DFT results

crystal & symmetry & case & theory & remark & result \\
\hline
PdIn2 & I4/mcm & -1.6% biaxial strain in the (100) plane & r2SCAN meta-GGA & - & c 5.611 angstrom; ρ 9.193 g/cc; mean distance to the closest neighbouring atom 2.816 angstrom; min. In–1NN distance 2.821 angstrom; first-shell In bond distance (max.) 3.590 angstrom; lattice strain Δd/d$_0$ of the (100) planes 1.942 % \\
GaSi$_5$ & P$\bar{3}$m1, No. 164 & - & DFT (PBEsol) & doubtful & c 13.66 angstrom \\